Calculated properties

| Formula | Space group | System | Method | Calculated E_g (direct) [eV] |
|---|---|---|---|---|
| Be4Se3O | P-43m | -1% uniaxial strain along [110] | SOGGA11-X | 4.441 |